Calculated properties

1. Ti3MoS8 (P-6m2): PBE+D3(BJ) (remark: doubtful) electronic DOS in a window of about ±0.4 eV centered on the Fermi energy 0.264 states/eV per atom
2. Ta3CN2 (C2/m), -1% uniaxial strain along [100]: optB88-vdW electronic DOS in a window of about ±0.4 eV centered on the Fermi energy 0.363 states/eV per atom
3. trigonal ZrNb4TaN6 (zirconium niobium tantalum nitride) (P3m1): PBE electronic DOS in a window of about ±0.4 eV centered on the Fermi energy 0.417 states/eV per atom
4. WIr3O8 (R-3), +2.4% biaxial strain in the (0001) plane: PBEsol electronic DOS in a window of about ±0.4 eV centered on the Fermi energy 0.255 states/eV per atom, strain energy per atom 12.16 meV/atom, avg. in-plane stress (+ = tension) 4.558 GPa
5. orthorhombic HfNb3O8 (hafnium niobium oxide) (Immm): r2SCAN electronic DOS in a window of about ±0.4 eV centered on the Fermi energy 0.532 states/eV per atom
6. orthorhombic ordered Ta0.5Nb0.5WSe4 (Pmm2), +1.6% biaxial strain in the (010) plane: rev-vdW-DF2 electronic DOS in a window of about ±0.4 eV centered on the Fermi energy 0.376 states/eV per atom, strain energy per atom 6.679 meV/atom, avg. in-plane stress (+ = tension) 3.172 GPa
7. cubic AuO2 (gold oxide) (Fd-3m): PBEsol (remark: doubtful) electronic DOS in a window of about ±0.4 eV centered on the Fermi energy 0.953 states/eV per atom
8. orthorhombic SbI4 (Imma): vdW-DF (remark: doubtful) electronic DOS in a window of about ±0.4 eV centered on the Fermi energy 0.764 states/eV per atom
9. Ti2TaNbB8 (Pmmm), +3% biaxial strain in the (100) plane: PBE electronic DOS in a window of about ±0.4 eV centered on the Fermi energy 0.272 states/eV per atom
10. orthorhombic Ti2TaVO8 (titanium tantalum vanadium oxide) (Pmm2): rSCAN electronic DOS in a window of about ±0.4 eV centered on the Fermi energy 0.204 states/eV per atom, spin polarisation near the Fermi level 69.92 %, maximum local spin moment 1.454 μB
11. trigonal PdNi7Si4 (palladium nickel silicide) (P-3m1), at 5 GPa: MS2 electronic DOS in a window of about ±0.4 eV centered on the Fermi energy 0.458 states/eV per atom
12. HfZr2CN2 (C2), C2 order with 56% unlike pairs: LDA electronic DOS in a window of about ±0.4 eV centered on the Fermi energy 0.269 states/eV per atom
13. monoclinic Pb3Si5C4Ge4 (Pm): r2SCAN electronic DOS in a window of about ±0.4 eV centered on the Fermi energy 0.293 states/eV per atom
14. orthorhombic IrNiCuAl3 intermetallic (Cmcm): WC electronic DOS in a window of about ±0.4 eV centered on the Fermi energy 0.408 states/eV per atom
15. orthorhombic Nb4Zn3Ga6Si3 (niobium zinc gallium silicide) (Pmm2): LDA electronic DOS in a window of about ±0.4 eV centered on the Fermi energy 0.282 states/eV per atom
16. rhombohedral In4Ga3N6As (R3m): PBE (remark: doubtful) electronic DOS in a window of about ±0.4 eV centered on the Fermi energy 0.144 states/eV per atom
17. GaP2N3 (Cmcm): r2SCAN+rVV10 electronic DOS in a window of about ±0.4 eV centered on the Fermi energy 0.248 states/eV per atom
18. Pt4GeSi3 (Cmc21): r2SCAN electronic DOS in a window of about ±0.4 eV centered on the Fermi energy 0.238 states/eV per atom
19. monoclinic W2MoReTe8 (tungsten molybdenum rhenium telluride) (Pm), at 4 GPa: LDA electronic DOS in a window of about ±0.4 eV centered on the Fermi energy 0.409 states/eV per atom
20. trigonal NbSnTe4 (niobium tin telluride) (P-3m1): PBE+D3(BJ) electronic DOS in a window of about ±0.4 eV centered on the Fermi energy 0.626 states/eV per atom
21. cubic Co3NiSi8 (cobalt nickel silicide) (Pm-3m), +2.4% uniaxial strain along [001]: PBE electronic DOS in a window of about ±0.4 eV centered on the Fermi energy 0.306 states/eV per atom, strain energy per atom 2.111 meV/atom, stress along the uniaxial loading direction (positive for tension) 2.388 GPa
22. orthorhombic HfZr2GeS8 (Pmm2): PBE electronic DOS in a window of about ±0.4 eV centered on the Fermi energy 0.350 states/eV per atom
23. trigonal TaSi3C4 (P3m1): PBE electronic DOS in a window of about ±0.4 eV centered on the Fermi energy 0.151 states/eV per atom
24. monoclinic HfZr2N3 (hafnium zirconium nitride) (C2/m): PBE electronic DOS in a window of about ±0.4 eV centered on the Fermi energy 0.308 states/eV per atom, ΔE vs. P21/m order 0.458 meV/atom